First-principles data

We ran GGA-PBEsol on the (11-20) surface of Cr2InCl6 in P-31m (12.4 Å film) and found that its workfunction is 5.29 eV.

When a (110)-cut slab of WIr₂Ga (~10 Å thick) is calculated with vdW-DF2, the workfunction is 5.02 eV.

When the (001) surface of YbNiGa in Pnma (14.7 Å film) is calculated with GGA-PBEsol, the workfunction is 2.91 eV.

When the (010) surface of NbPtGe in P21/m (7.8 Å film) is calculated with GGA-PBEsol, the workfunction is 4.64 eV.

When the (010) surface plane of Ti₂TaAl₃ in Cmmm (d_slab = 11.9 Å) is calculated with r²SCAN, the workfunction is 3.97 eV.

We ran BEEF-vdW on the (100) surface plane of Sc₃Mo₄ in I4/mmm (d_slab = 4.8 Å) and found that its workfunction is 3.53 eV.

We ran r2SCAN-L on the (110) surface plane of Ni₂VP₃ in Pmc2₁ (d_slab = 9.0 Å) and found that its workfunction is 5.22 eV.

When the (100) surface plane of NpOSe in P4/nmm (d_slab = 3.8 Å) is calculated with GGA-PBEsol (remark: doubtful), the workfunction is 4.84 eV.